First-principles data

Experimentally, ThS2 (Pnma) has a density of 7.3 g/cm³ (pycnometry). Calculations on ThS2 in P6_3/mmc with HSE06+D3 yield a calculated least direct gap of 1.57 eV, a calculated band gap with spin-orbit coupling of 1.26 eV, a density of 6.20 g/cm³ and an energy above competing phases of 569 meV/atom.
Calculations on V7S8 in P-1 with r2SCAN meta-GGA yield a largest atomic moment of 2.22 μB, a magnetisation of 0.00 T and a lead of parallel spins over the best other order of -185 meV per magnetic atom.
With r2SCAN+U, we obtain for TiWO4 in Cmmm a density of 7.41 g/cm³ and an energy above competing phases of 20 meV/atom.
Calculations on the AgSbO3(10-17) surface in R-3c with r2SCAN meta-GGA yield a surface energy of 1.1 J/m².
Calculations on the Na6BiS2(11-21) surface in P-3m1 with r2SCAN+rVV10 yield a surface energy of 0.3 J/m².
Calculations on H at an interstitial site in antifluorite Mg2Sn in Fm-3m with r2SCAN meta-GGA (remark: may include the filling of a band) yield a binding energy of one added H atom of -1.17 eV.
Calculations on La4Rh2Au in I-42d with r2SCAN+rVV10 yield an elongation of the equilibrium shape of 1.09, a flatness of the equilibrium shape of 1, a share of the equilibrium shape on its main form of face of 32 %, a mean surface energy of the equilibrium shape of 1.02 J/m², a formation energy of a 5 nm particle of -0.510 eV per atom and a sphericity of the equilibrium shape of 0.97.
With r2SCAN meta-GGA, we obtain for η-Nb3Ni2Si a mean energy of a set of vacancies of 2.38 eV.
Calculations on Ta3GeC2 in P63/mmc with r2SCAN meta-GGA yield a net moment of 0.0 μB per atom.
Calculations on the PbNd6O4(PO4)4(-2 1 1) surface in P-1 (against: InP) with HSE06, as a correction to r2SCAN (remark: 4f levels left out) yield an ionisation energy by HSE06 of 7.21 eV.
Calculations on K8Ba3PbIr4O16 in Fmm2 with r2SCAN meta-GGA yield a volume of 18 Å³ per atom.
With r2SCAN meta-GGA, we obtain for the (101) surface of Cu4Se5S in Pmmn a surface energy of 0.3 J/m².